DFT results

orthorhombic HgGeSe (Pmn2_1), (100)-oriented surface, film 11.6 angstroms in thickness | hybrid DFT (HSE06) | electron affinity (EA): 4.2 eV